Calculations on HCOO on Ir(211) in the presence of preadsorbed acac (1.6 ligands/nm²) (1.82 nm² cell, acac: acetylacetonate) with optB88-vdW//rev-vdW-DF2 (remark: the same calculation in rev-vdW-DF2 missed its lab check on clean surfaces; the layer rearranges into a lower form than its reference; the search may have missed a lower arrangement of the layer; the clean surface's cell may differ in width) yield a coverage-induced change in adsorption energy from the clean surface (positive if weaker) of 0.01 eV.
Calculations on CH3O on Mo(110) in the presence of preadsorbed acac (2.3 ligands/nm²) (1.75 nm² cell, acac: acetylacetonate) with optB88-vdW//rev-vdW-DF2 (remark: the same calculation in rev-vdW-DF2 missed its lab check on clean surfaces; the layer has a lower arrangement that the search missed; the clean surface's cell may differ in width) yield a coverage-induced change in adsorption energy from the clean surface (positive if weaker) of 0.31 eV.
With r²SCAN+rVV10//rev-vdW-DF2, we obtain for Ru(Me-amd)(CO) adsorbed on Ru(10-15) precovered with 11.8 O per nm² (1.35 nm² cell, Me-amd: N,N'-dimethylacetamidinate) (remark: the same calculation in rev-vdW-DF2 missed its lab check on clean surfaces; the search may have missed a lower arrangement of the layer; it binds differently on the clean surface) a coverage-induced change in adsorption energy from the clean surface (positive if weaker) of 2.68 eV.
With r²SCAN+rVV10//rev-vdW-DF2, we obtain for Rh(hfac)(CO)2 adsorbed on Rh(211) precovered with 4.5 Si per nm² (1.78 nm² cell, hfac: hexafluoroacetylacetonate) (remark: the same calculation in rev-vdW-DF2 missed its lab check on clean surfaces; the slab's lower magnetic state isn't used; it binds differently on the clean surface) a coverage-induced change in adsorption energy from the clean surface (positive if weaker) of 0.33 eV.